Calculated properties

We ran SCAN on the indium lithium oxide InLiO in Pmmm, #47 (2.5 GPa) and found that its D(E) averaged from about 0.4 eV below to about 0.4 eV above E<sub>F</sub> is 0.148 states/eV per atom.